Calculated properties

Task: estimate the r²SCAN result for AlSbO4 [P3121].
Answer: density 3.829 g/cc, mean nearest-neighbour distance 1.770 Å, unit cell dimension a 5.206 Å, c 11.79 Å and Sb-site bond length averaged over the 4 nearest neighbours 1.864 Å

Task: estimate the HSE result for Ag2B2SeTe3 [C2, monoclinic].
Answer: conduction-band effective mass 0.28 mₑ

Task: estimate the r²SCAN result for Tl2MgSiSe4 [I-42m, tetragonal].
Answer: directional harmonic mean hole mass ⟨1/mh*⟩⁻¹ 0.621 mₑ

Task: estimate the GGA-PBEsol result for AlCuHf [P4/nmm, tetragonal].
Answer: elastic modulus C33 197.1 GPa, elastic modulus C44 32.46 GPa, ħω_p (directional average) 4.412 eV, free-carrier plasma energy in the ab plane 4.849 eV, Drude plasma frequency for light polarized along c 3.374 eV and ρ × λ (directional average) 12.34 10⁻¹⁶ Ω m²

Task: estimate the GGA-PBEsol result for Sn2PbBaF8 [Imm2, orthorhombic].
Answer: directional harmonic mean hole mass ⟨1/mh*⟩⁻¹ 2.250 mₑ, Hill shear modulus 17.25 GPa, Young's modulus E in the Hill approximation 45.63 GPa, maximum zone-centre phonon frequency ω_max of the modelled cell 344.6 1/cm, enthalpy of mixing ΔH_mix from the Amm2 end members BaSnF4 and PbSnF4 1.556 meV per atom and Poisson's ratio (Hill) 0.323

Q: What does r²SCAN give for Ga2La3 [I4/mmm, tetragonal] (+3% biaxial strain parallel to (001))?
A: The unit cell dimension a is 3.974 Å, the c is 18.04 Å, the density is 6.480 g/cc, the mean nearest-neighbour distance is 3.227 Å, the distance from lanthanum to the closest atom in its first coordination shell is 3.194 Å and the lattice strain perpendicular to the (001) planes is -5.338 %.

Q: What does r²SCAN give for tantalum phosphide (TaP) [Cmcm, orthorhombic] (remark: doubtful)?
A: The lowest q = 0 optical phonon frequency ν_opt (minus sign if imaginary) is 45.41 1/cm.

Q: What does r²SCAN give for LaZnPO [R-3m]?
A: The mean atomic volume is 18 A^3/atom.

Task: estimate the LDA result for Ca4BiTe2Br [I4/mmm] (at 1.5 GPa).
Answer: lowest q = 0 optical phonon frequency ν_opt (minus sign if imaginary) 52.99 1/cm

Q: What does PET-OMat-S (machine-learned potential) give for Cr2TiCN2 [P3m1, trigonal]?
A: The Hill shear modulus is 218.0 GPa, the Young's modulus E in the Hill approximation is 535.9 GPa, the elastic modulus C11 is 586.0 GPa, the elastic modulus C12 is 175.1 GPa, the elastic modulus C13 is 163.6 GPa and the elastic modulus C33 is 820.8 GPa.

Task: estimate the optPBE-vdW result for CdZn3Se3Te [P3m1] (+1.5% uniaxial strain along [11-20]).
Answer: lowest q = 0 optical phonon frequency ν_opt (minus sign if imaginary) 26.26 1/cm

Task: estimate the HSEsol result for AlZn2PdLa [Imm2, orthorhombic].
Answer: lowest q = 0 optical phonon frequency ν_opt (minus sign if imaginary) 77.96 1/cm

Task: estimate the HSE result for HgMn2Mg3Se6 [P3m1, trigonal] (remark: not the ground state; without LO-TO splitting).
Answer: highest-frequency Γ mode without LO–TO splitting 317 1/cm

Q: What does LDA give for SnPtRuSc [I-4m2, tetragonal]?
A: The theoretical energy gap is 0.0 eV.

Task: estimate the GGA-PBEsol result for Ni2FeMgC [P4/mmm, tetragonal] (uniaxial strain ∥ [100]: -1.5%, transverse dimensions constant).
Answer: mean nearest-neighbour distance 2.017 Å, distance from magnesium to the closest atom in its first coordination shell 2.627 Å and largest Mg–ligand distance in the first coordination shell 2.655 Å

Task: estimate the LDA result for SnGe4S2Se3 [R3m, rhombohedral] (remark: doubtful: it includes the strain energy of another functional's geometry).
Answer: E_f -0.4 eV per atom